At the r2SCAN on r2SCAN+rVV10 geometries level, a C atom (bonded to 3 H and Al; one of 2 alike) of intact adsorbed AlMe3 on dehydrated amorphous SiO2 with strained, exposed Si sites and 1.4 free OH/nm² (coverage 0.69 per nm²) (remark: one small patch, and a learned potential made the glass; the surface is metastable, as it has a lower form; partly dissociated, with a bond stretched by over 18%; at best metastable, as a reacted form is lower) shows an atoms-in-molecules (AIM) charge on C in the ground state of -0.72 e, a Bader atomic charge q(C) in the core-hole final state, hole charge counted of -1.38 e and a ΔN_Bader of the adsorbate (core-hole state minus ground state, overestimates charge transfer) of 0.08.